{"formula": "CoNi5S8", "sg": "F-43m", "case": "+1.6% axial strain in the [110] direction", "xc": "DFT (PBEsol)", "average DOS within approximately ±0.4 eV of the Fermi level [states/eV per atom]": 0.580, "energy relative to the unstrained structure [meV/atom]": 1.534, "uniaxial stress σ (positive in tension) [GPa]": 2.190}
{"formula": "MnRu", "sg": "P4/mmm", "xc": "PBEsol+SOC", "average DOS within approximately ±0.4 eV of the Fermi level [states/eV per atom]": 1.152, "largest atomic spin magnetic moment [Bohr magnetons]": 1.631, "magnitude of the largest atomic orbital magnetic moment [Bohr magnetons]": 0.011}
{"formula": "C2N5Nb4Ta3", "sg": "R3m", "case": "P = 4 GPa", "xc": "r2SCAN meta-GGA", "average DOS within approximately ±0.4 eV of the Fermi level [states/eV per atom]": 0.362}
{"formula": "Mo4ReS9Te", "sg": "Cm", "case": "-0.8% isotropic strain within the (001) plane", "xc": "rVV10", "average DOS within approximately ±0.4 eV of the Fermi level [states/eV per atom]": 0.478, "spin polarization near the Fermi level [%]": 6.65, "largest atomic spin magnetic moment [Bohr magnetons]": 0.288, "energy relative to the unstrained structure [meV/atom]": 0.845, "mean in-plane stress σ∥ (positive = tensile) [GPa]": -0.839}
{"formula": "Rh2Si2U", "sg": "I4/mmm", "case": "+3.6% (110) biaxial strain, out-of-plane dimension fixed", "lab value": "unstrained Rh2Si2U (ThCr2Si2 type, I4/mmm): ordered moment = 1.95 μB (for U)", "xc": "optB86b-vdW", "average DOS within approximately ±0.4 eV of the Fermi level [states/eV per atom]": 1.494, "largest atomic spin magnetic moment [Bohr magnetons]": 1.981}
{"formula": "HfMo3S6Te2", "sg": "P3m1", "xc": "HSE12s", "average DOS within approximately ±0.4 eV of the Fermi level [states/eV per atom]": 0.123}
{"formula": "Co2Ni3Si10", "sg": "Immm", "case": "+2.4% biaxial strain in the (001) plane", "xc": "revTPSS", "average DOS within approximately ±0.4 eV of the Fermi level [states/eV per atom]": 0.193}
{"formula": "FePd2Au", "sg": "P4/mmm", "case": "spins up-up-down", "xc": "DFT (PBEsol)", "average DOS within approximately ±0.4 eV of the Fermi level [states/eV per atom]": 0.844, "spin polarization near the Fermi level [%]": -12.24, "largest atomic spin magnetic moment [Bohr magnetons]": 3.039, "energy referenced to the calculation started from parallel spins [meV per Fe atom]": 92.23}
{"formula": "Se5Ta", "sg": "Cmcm", "case": "+1% isotropic strain within the (100) plane", "xc": "HSEsol", "average DOS within approximately ±0.4 eV of the Fermi level [states/eV per atom]": 0.261}
{"formula": "FePTa4", "sg": "P4/mcc", "case": "-1.2% isotropic strain within the (001) plane", "xc": "DFT (PBEsol)", "average DOS within approximately ±0.4 eV of the Fermi level [states/eV per atom]": 0.826, "energy relative to the unstrained structure [meV/atom]": 6.072, "mean in-plane stress σ∥ (positive = tensile) [GPa]": -5.328}
{"formula": "MoPt3Se6Te2", "sg": "Pmm2", "xc": "r2SCAN+D3(BJ)", "average DOS within approximately ±0.4 eV of the Fermi level [states/eV per atom]": 0.570}
{"formula": "ordered Sc2Ni3Si0.5Ge0.5", "sg": "P-3m1", "case": "-0.8% axial strain in the [11-20] direction", "xc": "DFT (PBEsol)", "average DOS within approximately ±0.4 eV of the Fermi level [states/eV per atom]": 0.611, "energy relative to the unstrained structure [meV/atom]": 0.650, "uniaxial stress σ (positive in tension) [GPa]": -1.991}
{"formula": "MoS8SrW5", "sg": "P1", "case": "P = 10 GPa", "xc": "DFT (PBEsol)", "average DOS within approximately ±0.4 eV of the Fermi level [states/eV per atom]": 0.422}
{"formula": "Au2Sn3Pb", "sg": "P42/mcm", "xc": "DFT-LDA", "remark": "doubtful: the k-mesh, or the interpolation on it, may be too coarse", "average DOS within approximately ±0.4 eV of the Fermi level [states/eV per atom]": 0.579}
{"formula": "GaMgNi2", "sg": "Pm-3m", "xc": "r2SCAN meta-GGA", "average DOS within approximately ±0.4 eV of the Fermi level [states/eV per atom]": 0.531}
{"formula": "Al3B5Sb5As3", "sg": "P3m1", "xc": "r2SCAN meta-GGA", "average DOS within approximately ±0.4 eV of the Fermi level [states/eV per atom]": 0.125}